First-principles data

| Compound | Symmetry | Case | Method | Remark | Result |
|---|---|---|---|---|---|
| Nb₂MoVS₈ | P6̄m2, #187 | - | HSE06+D3(BJ) | - | density of states within about 0.4 eV of the Fermi energy 0.161 states/eV per atom; electron spin polarization in an energy window around E_F -49.50 %; G_H 39.62 GPa; Young's modulus (Voigt–Reuss–Hill average) 98.57 GPa; elastic modulus C11 203.8 GPa; elastic modulus C12 64.18 GPa |
| NbO-type MoN | - | substitutional C on the N site (CN), 1 in 12 | HISS | - | density of states within about 0.4 eV of the Fermi energy 0.247 states/eV per atom |
| TiNbRu₂ | P4/mmm, #123 | neutral antisite Ti on the Nb sublattice (TiNb), 32-atom cell | DFT (r2SCAN) | - | density of states within about 0.4 eV of the Fermi energy 0.674 states/eV per atom |
| AuAl | Pnma, #62 | substitutional Ga on the Au site (GaAu), 12.5% Ga | DFT (PBEsol) | doubtful: the cells may differ in a second way, such as a distortion that only some of them made, so their differences needn't come from the stated change | density of states within about 0.4 eV of the Fermi energy 0.249 states/eV per atom |
| Cu2SiTe4 | I-42m | I substituting for Te, 12.5% I | DFT (r2SCAN) | - | density of states within about 0.4 eV of the Fermi energy 0.582 states/eV per atom |
| ScSbSeTe₂ | C2/m, #12 | - | rVV10 | doubtful: it relaxed to a cell whose proportions differ from the given one's by over 8% | density of states within about 0.4 eV of the Fermi energy 0.223 states/eV per atom |
| Ca₂PdCuP₂ | P6̄m2, #187 | substitutional Pt on the Pd site (PtPd), 1 in 4 | DFT (PBEsol) | doubtful | density of states within about 0.4 eV of the Fermi energy 0.280 states/eV per atom |
| TiTa₂NbC₄ | P4mm, #99 | - | optPBE-vdW | - | density of states within about 0.4 eV of the Fermi energy 0.330 states/eV per atom |
| A15 Mo₃Ge | - | substitutional Sn on the Mo site (SnMo), 1 in 24 | SG4 | - | density of states within about 0.4 eV of the Fermi energy 0.548 states/eV per atom |
| CoNi₂Si₆ | C2/m, #12 | substitutional Ga on the Si site (GaSi) (4-fold site), 1 in 24 | DFT (PBEsol) | - | density of states within about 0.4 eV of the Fermi energy 0.180 states/eV per atom |
| A15 V₃Ni | - | - | SOGGA | - | density of states within about 0.4 eV of the Fermi energy 1.317 states/eV per atom |
| In₅Al₂N₃As₄ | R3m, #160 | - | r2SCAN+SOC | - | density of states within about 0.4 eV of the Fermi energy 0.073 states/eV per atom |
| NbAsSe₅ | - | substitutional Ta on the Nb site (TaNb) in a sheet, 1 in 4 | DFT (r2SCAN) | - | density of states within about 0.4 eV of the Fermi energy 0.328 states/eV per atom |
| ZrIrPt₂ | P4/mmm, #123 | substitutional Nb on the Zr site (NbZr), 1 in 8 | DFT (r2SCAN) | - | density of states within about 0.4 eV of the Fermi energy 0.492 states/eV per atom |
| NbMoCo₄ | R3̄m, #166 | neutral Mo vacancy (VMo), 36-atom cell | DFT (r2SCAN) | - | density of states within about 0.4 eV of the Fermi energy 1.087 states/eV per atom; electron spin polarization in an energy window around E_F -19.57 %; net μ_spin per cell 44.85 Bohr magnetons; largest local spin magnetic moment μ_spin 1.886 Bohr magnetons |
| TaW3S2Se6 | P3m1 | As substituting for S (site 2 of 2), 1 in 6 | rMS-RPBEl | - | density of states within about 0.4 eV of the Fermi energy 0.306 states/eV per atom |